First-principles data

formula  space group  system  functional  remark  result
an interstitial O2 molecule in amorphous In-Ga-Zn oxide (In:Ga:Zn = 10:1:1)  -  at a site beside a void where it rests at charge 0 as a triplet O2 molecule, with O bonded to Zn at 2.32 Å, and O bonded to no metal, Fermi level at the conduction band minimum, against O2 gas  DFT-r2SCAN  a learned potential made the glass; not checked against measurements, and a related check on crystals missed; without dispersion; one site in one model  E^f (q = 0) 0.16 eV; E^f (q = -1) -0.04 eV
Al<sub>0.25</sub>Ga<sub>0.75</sub>N capped with Si<sub>3</sub>N<sub>4</sub> on its polar surfaces  -  N atom (bonded to 2 Si at 1.64 to 1.65 Å with an angle of 151°; 3.8 Å from the defect's centre; 1.7 Å into the amorphous Si3N4 from the interface at the N face (000-1) of Al0.25Ga0.75N) at an N vacancy (charge -1; 1.4 Å into the amorphous Si3N4 from the interface at the N face (000-1) of Al0.25Ga0.75N) in a stack  r2SCAN ΔSCF on HSE06 geometries  atoms' shifts narrowly missed their lab check; one small model of the interface  N 1s chemical shift relative to the same atom in the absence of the defect -2.47 eV
rhodium monosilicide  No. 198  Cl<sub>i</sub>  r2SCAN + defect scattering theory  not checked against measurements; only the initial slope, as a whole at.% may add far less; may not be converged with the cell's size; a host atom left its site as it relaxed  residual resistivity per atomic percent in the dilute limit 712 μΩ cm per at.%
gaseous SrCl2  -  name: strontium dichloride  binary-encounter-Bethe (BEB) theory on Hartree-Fock orbitals with an ωB97M-V threshold  not checked against measurements  maximum total EI cross section 11.1 Å²; electron ionization (EI) cross-section peak energy 58 eV
CH<sub>3</sub>C(CH)CH<sub>2</sub>(ads) → CH<sub>3</sub>C(CH)CH(ads) + H(ads) on the W(110) surface  -  -  optB88-vdW//rev-vdW-DF2  the same calculation in rev-vdW-DF2 missed its lab check  transition-state energy relative to the adsorbed reactant 0.36 eV
clean Pt(111)  -  one impact of a neutral 14.3 eV Xe atom, incident angle 45° (0° = normal), undeflected path 0.88 Å from one Pt and 1.29 Å from a second, both in the top layer, sample at 0 K, depths referenced to the topmost host atom, negative outward  r2SCAN molecular dynamics  one trajectory, not a mean  E<sub>k</sub>(slab) after 88.2 fs 2.60 eV; E<sub>k</sub>(slab) after 96.3 fs 5.38 eV; E<sub>k</sub>(slab) after 142.2 fs 4.44 eV; E<sub>k</sub>(slab) after 185.2 fs 3.36 eV; E<sub>k</sub>(slab) after 206.6 fs 3.07 eV; E<sub>k</sub>(slab) after 249.8 fs 2.46 eV
gaseous RuMe3  -  name: trimethylruthenium  binary-encounter-Bethe (BEB) theory on Hartree-Fock orbitals with an ωB97M-V threshold  not checked against measurements; Hartree-Fock's electronic state may differ from DFT's  maximum total EI cross section 15.1 Å²; electron ionization (EI) cross-section peak energy 73 eV
β-Si<sub>3</sub>N<sub>4</sub>(0001) with 6.0 NH<sub>2</sub>/nm² and 6.0 NH/nm²  -  band of the N-H stretch of hydrogen-bonded NH2 bonded to Hf and Si (one mode per cell) at the reacting site after the step N-H* + Hf(OMe)4 → N-Hf(OMe)3* + MeOH, supercell cross-section 1.5 nm²  r2SCAN+rVV10  such values missed their lab check in r2SCAN+rVV10; the product may have lower forms; rough for a hydrogen-bonded group  Morse-corrected vibrational frequency 3161 cm⁻¹
Zn(C<sub>2</sub>H<sub>5</sub>)<sub>2</sub> adsorbed on F-precovered Mo(110) with 10.7 F atoms per nm²  -  cell cross-section 1.12 nm^2  rev-vdW-DF2  the layer rearranges into a higher form than its reference, and a lower one may exist; an adsorbed state may be short-lived; the layer has a lower arrangement that the search missed  net Bader charge of the adsorbate -0.03 e; adsorbate-induced work function change -0.44 eV; highest unscaled harmonic adsorbate frequency ω<sub>max</sub> 3035 cm⁻¹
amorphous In-Ga-Zn oxide (In:Ga:Zn = 2:3:1)  -  -  DFT-r2SCAN  a learned potential made the glass; not checked against measurements  ⟨m<sub>e</sub>*⟩ 0.246 m_0
bare Cu(111)  -  reaction [C4H9S]* + Hf(OiPr)4 → OiPr* + [C4H9S]Hf(OiPr)3* (Hf(OiPr)4 = tetraisopropoxohafnium) at a full inhibitor layer of butanethiol (bound by BuSH → C4H9S* + ½ H2; 6.1 per nm²), 1.48 nm² cell  r2SCAN+rVV10  a surface atom is drawn up, over an unknown barrier; an inhibitor lifts off the surface, over an unknown barrier; an unconfirmed saddle  r‡(Hf–S) for the reacting atoms 2.64 Å; r‡(Hf–O) for the reacting atoms 3.01 Å; r‡(O–Cu) for the reacting atoms 1.80 Å
tetragonal BaTiO3  P4mm  Ru on Ti's site, with the pure elements as reservoirs  rev-vdW-DF2 with HSE06 band edges  the perfect host is probably unstable at 0 K; not checked against measurements  formation energy with the Fermi level at midgap 6.54 eV; preferred defect charge q with the electron chemical potential at mid-gap 1 e
amorphous GaZnO_x (Ga/Zn = 5/1)  -  Ga atom (neighbours O at 1.84, 1.86 and 1.89 Å; nearest metal Ga at 2.96 Å; 1.66 Å from the defect) with the most spin in its sphere at an O vacancy (charge +1; the missing O was bonded to 3 Ga; nearest metals Ga at 1.7 Å, Ga at 1.9 Å, Ga at 2.1 Å, Ga at 2.8 Å and Zn at 3.1 Å)  DFT-r2SCAN  not checked against measurements; a learned potential made the glass; this method's Ga and In couplings were 30 to 70% too small in two measured radicals; the isotropic part lacks core polarization; this form is never the stable one in HSE06  ⁶⁹Ga isotropic hyperfine coupling constant 1843 MHz; smallest-magnitude ⁶⁹Ga A-tensor principal value 1775 MHz; ⁶⁹Ga hyperfine tensor eigenvalue of second-largest magnitude 1776 MHz; ⁶⁹Ga hyperfine tensor eigenvalue of greatest magnitude 1977 MHz
gaseous Ti(NHEt)(NMe2)3  -  -  PBE0-D3(BJ)  -  min. d(Ti-N) (central atom–ligand) 1.895 Å; d<sub>max</sub>(Ti-N), center to ligand 1.913 Å; IAO partial charge of the central Ti atom 1.33 e; net Bader charge on the Ti center 2.12 e
alpha-quartz SiO2  P3221  F on O's site next to Ge on Si's site, charge 0, C1 symmetry, local vibrational mode: the only one, mainly a stretch of Si-F, in a phonon gap  DFT-r2SCAN  its lab check passed, but had no case like this  vibrational frequency in the harmonic approximation 947 cm⁻¹; harmonic frequency with one ²⁸Si atom 1.57 Å from the defect's F replaced by ³⁰Si 933 cm⁻¹
m-HfO<sub>2</sub> (001) twin boundary  -  -  DFT-r2SCAN  not checked against measurements; may depend on the cell's size  grain boundary formation energy 0.522 J m⁻²; V<sub>exc</sub>/A 0.12 Å
a-InGaZnO<sub>4</sub> (low density, 5.53 g/cc)  -  O atom (bonded to 2 Ga and 1 Zn at 1.86 to 2.20 Å), non-defective cell, melt-quench realization 4  HSE06 on r2SCAN geometries  such values missed their lab check; a learned potential made the glass  NQCC C_Q for ¹⁷O 6.63 MHz
wurtzite GaN  P63mc  interstitial Rh, net spin 2 μB at charge +1 and 1 μB at charge 0  DD-r2SCAN  from an extrapolated curve; such values missed their lab check  relaxation energy in charge state 0, from the equilibrium geometry of charge state +1 1.90 eV
wz-GaN with a cation-site Y concentration of 8.33%  -  (0001) thin film under +1% biaxial strain, one quasirandom Ga<sub>44</sub>Y<sub>4</sub>N<sub>48</sub> supercell  DFT-r2SCAN  the same calculation in r2SCAN+rVV10 missed its lab check  ε∞ (E ⊥ c) 5.65; ε<sub>zz</sub>^∞ (z ∥ c) 5.73
bare Si(001)-2×1  -  band of the P-H stretch of PH2 bonded to Ge (one mode per cell) at the reacting site after the step PH3(g) → PH2* + H* (at the two atoms of one dimer (bare Ge and bare Ge)), supercell cross-section 2.4 nm²  rev-vdW-DF2  the product may have lower forms  bond length averaged over the stretching bonds 1.439 Å
SrSn<sub>3</sub>  No. 166  r2SCAN lattice parameters and atomic positions  PBEsol + Boltzmann transport with a constant relaxation time  the same calculation in r2SCAN missed its lab check on Hall coefficients for a constant mean free path  low-field Hall coefficient R<sub>0</sub> for H ∥ a at T = 295 K 6.06 ×10⁻¹⁰ m³/C; ordinary weak-field Hall coefficient at 295 K with the field along the c axis (negative for electron-like carriers) 7.83 ×10⁻¹⁰ m³/C; ordinary Hall effect (OHE) coefficient averaged over orientations at 295 K (weak field, negative for electrons) 6.65 ×10⁻¹⁰ m³/C
F adatom on a freestanding 2H-MoS<sub>2</sub> monolayer  -  -  DFT-HSE06  -  favored charge state with the Fermi energy at the gap centre 0.00 e; highest stable charge state 1 e; most negative stable charge state -1 e
non-crystalline Al<sub>2</sub>O<sub>3</sub> carrying 7.2 OH per nm² of surface  -  C atom (bonded to 2 H and 2 C) of intact adsorbed Si(nPr)Cl3, areal coverage of 0.90 per square nanometer  HSE06 ΔSCF on r2SCAN+rVV10 geometries  not checked against measurements; one small patch, and a learned potential made the glass; the surface is metastable, as it has a lower form; at best metastable, as a reacted form is lower; a bond of the surface opens  core-level C 1s binding-energy shift (relative to C bonded to 2 H and 2 C in gaseous Si(nPr)Cl3) -1.00 eV
Pca2₁ Hf<sub>0.5</sub>Zr<sub>0.5</sub>O<sub>2</sub> with Lu on 12.5% and Ta on 12.5% of the cation sites  -  zero stress, one Hf<sub>12</sub>Zr<sub>12</sub>Lu<sub>4</sub>Ta<sub>4</sub>O<sub>64</sub> SQS supercell, coherent switching, oxygen moving across the cation planes, Pbcm pathway  r2SCAN+rVV10  -  V‡ per cation site 32.82 Å^3; calculated band-gap energy (at the transition state) 4.0 eV
NbSi2  P6222  slip by 1/3[11-20] on (0001), between atomic planes 2.19 Å apart  DFT-r2SCAN  not checked against measurements  unstable stacking fault energy γ<sub>usf</sub> with relaxation only normal to the slip plane 2168 mJ/m²; fractional slip displacement at the energy maximum, relaxed only along the plane normal 0.25; ideal shear strength (atoms relaxed only normal to the slip plane) 25.97 GPa
the gas-phase reaction AsH2Ph → AsH2 + Ph  -  -  a collision-limit estimate on PBE0-D3(BJ)  not checked against measurements  upper-bound log10 k(p→∞) at 200 °C, with k in s⁻¹ -14.7; upper-bound log10 k(p→∞) at 300 °C, with k in s⁻¹ -9.0; upper-bound log10 k(p→∞) at 400 °C, with k in s⁻¹ -4.9
elementary step cyclo[C(CHCH<sub>3</sub>)CHCHCHCH]* → cyclo[C(CHCH<sub>2</sub>)CHCHCHCH]* + H* on the Ru(0001) surface  -  -  RPBE//rev-vdW-DF2  -  transition-state energy relative to the adsorbed reactant 0.69 eV; E<sub>TS</sub> relative to the gas-phase reactant -1.05 eV
Al-doped 4H-SiC (P6₃mc, 1.0×10²¹ cm⁻³, 2.08% of Si sites substituted)  -  neutral impurity under periodic boundary conditions, hexagonal-layer site surrounded by 4 C, site-symmetry group 3m, cell held at the undoped r2SCAN lattice, without spin-orbit coupling  LAK on r2SCAN geometries  not checked against measurements; another form is close in energy, and other methods may prefer it  zone-folding-corrected Fermi velocity ratio v<sub>F</sub>(doped)/v<sub>F</sub>(undoped band) 0.92; Fermi-surface spectral weight of the unfolded band 90 %; proportion of the band's wavefunction weight on Al sites at E = E<sub>F</sub> 1.9 %; fraction of the band on the replaced host atom prior to doping, at the Fermi surface 0.6 %
gas-phase reaction Hf(N(CH3)2)3Cp + Si(OH)(NH2)3 → Hf(OSi(NH2)3)(N(CH3)2)3 + CpH  -  second reactant: a molecular model of a silanol on nitride; surface modeled: silicon nitride  transition-state theory with Eckart tunneling on r2SCAN-D4//ωB97X-D3(BJ)  not checked against measurements; another of the model's groups binds in the highest saddle, which may lie too low  log10 k<sub>HPL</sub> at 100 °C (k in cm³/molecule/s) -18.2; log10 k<sub>HPL</sub> at 200 °C (k in cm³/molecule/s) -18.0; log10 k<sub>HPL</sub> at 300 °C (k in cm³/molecule/s) -17.9; log10 k<sub>HPL</sub> at 400 °C (k in cm³/molecule/s) -17.8
BH<sub>3</sub> on p(2×2)-O/Ir(111), 0.25 ML O in fcc hollows  -  molecular adsorption, coverage 0.98 nm⁻²  rev-vdW-DF2  at best metastable, as a reacted form is lower in r2SCAN+rVV10  shortest adsorbate–surface B–Ir distance 2.08 Å
rutile TiO<sub>2</sub> with 2 Ti replaced by Nd and 1 oxygen vacancy in a supercell of 12 formula units  -  stress-free P1 structure, lowest-energy arrangement identified  DD-PBE0 on r2SCAN+rVV10 geometries  not checked against measurements; the rutile cell is partly reconstructed; the rutile cell can't hold a distortion that may lower it; 4f levels left out  calculated band-gap energy 3.8 eV
rhombohedral LaAlO3  R-3c  interstitial H, charge +1, C1 symmetry, local vibrational mode: the 3rd highest of 3, a bend or wag of H across its bond to O  DFT-r2SCAN  -  proportion of the vibrational mode's kinetic energy localised on the hydrogen of the defect 0.87; fraction of the mode's kinetic energy on one O atom 0.98 Å from the defect H atom 0.02; polar angle θ of the displacement relative to c (defect H) 67 degrees